- zircon-type LuAsO4: GGA-PBEsol E_onset (α = 10 μm⁻¹) 4.872 eV, 589 nm reflectivity 11.78 %, refractive index at a wavelength of 589 nm 2.045, imaginary refractive index (589 nm) 0.000, refractive index at a wavelength of 193 nm 2.374, imaginary refractive index (193 nm) 0.462
- rhombohedral NaYSSe (space group R3m), applied [0001]–[1-100] shear of +4.5%: AM05 E_onset (α = 10 μm⁻¹) 2.842 eV, 589 nm reflectivity 22.98 %, refractive index at a wavelength of 589 nm 2.841, imaginary refractive index (589 nm) 0.000, refractive index at a wavelength of 193 nm 2.243, imaginary refractive index (193 nm) 2.023
- K2PdF3Cl (space group Amm2): DD-r2SCANH E_onset (α = 10 μm⁻¹) 8.624 eV, 589 nm reflectivity 4.048 %, refractive index at a wavelength of 589 nm 1.504, imaginary refractive index (589 nm) 0.000, refractive index at a wavelength of 193 nm 1.639, imaginary refractive index (193 nm) 0.005
- Tl2LiAlH6 (space group Fm-3m): TASK E_onset (α = 10 μm⁻¹) 4.471 eV, 589 nm reflectivity 15.92 %, refractive index at a wavelength of 589 nm 2.328, imaginary refractive index (589 nm) 0.000, refractive index at a wavelength of 193 nm 2.625, imaginary refractive index (193 nm) 2.621